a-InGaO (In:Ga = 3:1), O atom (bonded to 3 In; 3.13 Å from the defect) at an O vacancy holding one H (charge +1; as H on metal; the missing O was bonded to 2 In and 2 Ga; nearest metals Ga at 2.0 Å, In at 2.1 Å, Ga at 2.3 Å, In at 2.7 Å and Ga at 3.3 Å); HSE06 on r²SCAN geometries (remark: such values missed their lab check; a learned potential made the glass); electric quadrupole coupling constant C_Q of the O-17 nucleus -3.66 MHz
a single Mo adatom on Co(0001) with Ga in a quarter of its top layer; RPBE (remark: the added element's arrangement is assumed); energy change on exchange with a top-layer atom -1.155 eV
surface-bound CH₃CH on aluminum-terminated RuAl(100); RPBE//rev-vdW-DF2 (remark: the same calculation in rev-vdW-DF2 missed its lab check); energy of formation from CH₄(g) and H₂(g) 2.28 eV
clean TiN(100), reaction [C2H5O]* + Mo(NtBu)2(NMe2)2 → NMe2* + [C2H5O]Mo(NtBu)2(NMe2) (Mo(NtBu)2(NMe2)2 = bis(tert-butylimido)bis(dimethylamido)molybdenum) at a full inhibitor layer of ethanol (bound by EtOH → C2H5O* + ½ H2; 6.7 per nm²), 1.78 nm² supercell; optB88-vdW//r²SCAN+rVV10 (remark: not checked against measurements; from a constrained structure, not a true saddle); saddle-point energy relative to the isolated reactants 4.13 eV; ΔE‡ (from the adsorbed state) 5.00 eV
AlN(0001), with NH2 on three in four of the top Al atoms and NH3 on the rest, reaction N-H* + Ru(EtCp)(dmpd) → N-Ru(EtCp)* + Hdmpd (Ru(EtCp)(dmpd) = (2,4-dimethylpentadienyl)(ethylcyclopentadienyl)ruthenium), 1.00 nm² cell, gas at 10 Pa; transition-state theory on optB88-vdW//r²SCAN+rVV10 (remark: r2SCAN+rVV10 missed its lab check on sticking probabilities; a higher saddle may lie on the way; crowded by its periodic images; the polar slab has an unscreened field); log10 of the net rate per site in s⁻¹ at 150 °C, ignoring competing reactions -20.9; log10 of the net rate per site in s⁻¹ at 250 °C, ignoring competing reactions -17.1; log10 of the net rate per site in s⁻¹ at 350 °C, ignoring competing reactions -14.5; log10 of the net rate per site in s⁻¹ at 450 °C, ignoring competing reactions -12.6
Cu (Fm-3m), cleavage through a sheet of Al on Cu sites in the (111) plane, 4.52 Al per nm² or 1 per 4 primitive cells of the plane, neutral cell, cut between atomic planes 2.06 Å apart; RPBE on rescaled r²SCAN geometries (remark: not checked against measurements); change in unrelaxed cleavage energy per Al atom with respect to the pristine crystal -0.08 eV; rigid-block cohesive strength estimated at the separation of maximum traction in r2SCAN 17.1 GPa; peak traction change Δσ_max/σ_max,0 relative to the pure crystal (estimated at the r²SCAN peak opening) -1.6 %
amorphous In-Ga-Zn oxide (In:Ga:Zn = 2:2:1), In atom (bonded to 5 O at 2.03 to 2.34 Å), defect-free, quenched sample 2; r²SCAN (remark: such values missed their lab check, which had only other elements; a learned potential made the glass); ¹¹⁵In quadrupole coupling C_Q (eQV_zz/h) -192 MHz; ηQ 0.76
the reaction MoO(CH2CHCH2)* → MoO* + CH2CHCH2* on Mo(321); rev-vdW-DF2 (remark: this method missed its lab check); forward activation barrier from the adsorbed reactant 0.47 eV
perovskite SrTiO3 with 3 Ba for Sr in 4 formula units, lowest arrangement found, (001) film at +3% biaxial strain, space group Pmm2; HSE06 on r²SCAN+rVV10 geometries (remark: not checked against measurements; for one orientation of the dopants); calculated energy gap 3.91 eV
gas-phase dissociative electron attachment e⁻ + W(CO)4(SMe2) → W(CO)3(SMe2)⁻ + CO; r²SCAN-D4//ωB97X-D3(BJ) (remark: not checked against measurements); thermochemical threshold at 0 K 0.72 eV
Mo/N-terminated β-Mo₂N(001) with adsorbed Mo(HF)(NH)F₄; optB88-vdW//rev-vdW-DF2 (remark: the same calculation in rev-vdW-DF2 missed its lab check; a bond is so stretched that an adsorbate may be little more than its pieces; some starts fell apart, so it may be short-lived); formation energy referenced to solid Mo and gas-phase HF, NH₃ and H₂ -4.80 eV
Hf-substituted wurtzite AlN (cation-site fraction 6.25%) with compensating cation vacancies (cation-site fraction 2.08%), (0001) epitaxial film, +3% biaxial strain, alloy modeled by one Al₄₄Hf₃N₄₈ SQS; GGA-PBEsol (remark: the same calculation in r2SCAN+rVV10 missed its lab check); ε∞ perpendicular to c 4.86; high-frequency dielectric constant parallel to the c axis 5.09